Crystal  Case  Functional  Remark  Energy relative to the antipolar Pbca film [meV per formula unit]
ZrO2 in the tetragonal P42/nmc structure with Mg replacing 6.25% of the cations, charge-balanced by vacancies on 3.12% of the O sites  coherent with the (111) plane of the polar phase at -2% biaxial strain, in its own most stable orientation, one SQS supercell (Zr30Mg2O62)  r²SCAN+rVV10  this method missed its lab check  -3.7